Formula, Space group, Theory, Remark, Cell volume per atom [Å3/atom]
Cu2HgSiTe2S2, No. 42, vdW-DF2, -, 26.9
W7Mo5, C2/m, r2SCAN, -, 15.8
Cu3AgSi2S2Se4, No. 1, r2SCAN, -, 20.4
NaGe6, Cmcm, HSE03, -, 22.5
TaPd2Au, Fmmm, r2SCAN, -, 15.8
Rh2InSn, No. 139, WC, -, 16.9
Be8Hf3Zr, No. 69, HSE06, -, 13.2
Zr2SiGe, No. 26, r2SCAN, -, 18.2
Nb2VO6, No. 12, PBEsol, -, 12.1
Zn4STe3, No. 121, Stillinger-Weber (force field), -, 26.1
Zn2NBr, Pna21, r2SCAN, -, 18.1
CoAuCu4Sn6, P-3m1, MACE-MPA-0 (machine-learned potential), -, 19.6
Fe2Co3Ge, No. 164, PBEsol, -, 11.2
HgAl4Sb4Te, No. 8, HSE06, -, 30.4
AlIn2N2Sb, No. 8, MACE-MPA-0 (machine-learned potential), doubtful: it relaxed to a cell whose proportions differ from the given one's by over 8%, 18.9
Fe5Ga, No. 12, PBEsol, -, 11.3